{"compound": "HgZnS2", "space_group": "P3m1, No. 156", "method": "GW (G0W0@PBE)", "theoretical band gap [eV]": 1.09}
{"compound": "MnFe2Pd2Ni7", "space_group": "Pmm2, No. 25", "system": "ε = +1.6% along [010], all other strain components zero", "method": "DFT (PBE)", "theoretical band gap [eV]": 0.00}
{"compound": "CoNi2Si6", "space_group": "Cmcm, No. 63", "method": "DFT-LDA", "theoretical band gap [eV]": 0.00}
{"compound": "Sn2NBr", "system": "2D sheet, +1.6% in-plane uniaxial strain perpendicular to the shortest lattice vector, other dimensions fixed", "method": "DFT (PBE)", "theoretical band gap [eV]": 0.70}
{"compound": "NiW", "space_group": "P4/mmm, No. 123", "system": "same cell size and shape as NiFe", "method": "WC", "theoretical band gap [eV]": 0.00}
{"compound": "YSc2InN4", "space_group": "I4/mmm, No. 139", "method": "DFT (r2SCAN)", "theoretical band gap [eV]": 1.04}
{"compound": "CuPt-ordered InGaP2", "space_group": "R3m, No. 160", "system": "(0001) plane strained biaxially by -1.5%", "method": "DFT-LDA", "theoretical band gap [eV]": 0.77, "experimental value": "unstrained Ga0.5In0.5P (CuPt-ordered, R3m): band gap 1.85 eV (298 K, ordered alloy, smallest gap observed)"}
{"compound": "zinc-blende ZnS", "space_group": "F-43m, No. 216", "method": "GW (G0W0@PBE)", "theoretical band gap [eV]": 3.38, "experimental value": "band gap 3.84 eV (β, zincblende)"}